Calculated properties

Crystal; Symmetry; System; Functional; Remark; Result
NiLa2O2; I4/mmm; in the La2NiN2 lattice; HSE06; -; computed band-gap energy 0.00 eV
Al3In2P2As3; R3m; -; LDA; -; formation enthalpy -0.38 eV atom⁻¹
GaZr2P; R-3m; -; r2SCAN; doubtful; bulk resistivity at room temperature 37.9 uOhm cm
As2SSe2; R-3m; -; r2SCAN; doubtful; hole effective mass mh* harmonically averaged over directions 1.069 m0